Simulation summary

Formula  Symmetry  Case  Theory  Remark  Surface energy [J/m²]
SiS2F12  R-3  (01-18) surface  r2SCAN+rVV10  -  0.1
In$_3$SeS$_3$  I$\bar{4}$3m  (110)-oriented surface  r2SCAN meta-GGA  -  0.3
Y2InSi2  P4/mbm  (110) surface  r2SCAN meta-GGA  -  1.0
SnGe$_7$B$_{24}$  Cm  (301)-oriented surface  r2SCAN meta-GGA  may be polar  2.2